compound & space group & system & functional & remark & result \\
\hline
HgMg2SeTe2 & I-4m2, No. 119 & - & LDA & - & orientationally averaged effective hole mass (harmonic average) 0.228 m₀ \\
lutetium(III) selenide & R-3c, No. 167 & keeping the Lu2S3 lattice & TPSS & doubtful: the result may have an error that comes from the set-up or the analysis & calculated lowest direct bandgap 1.531 eV \\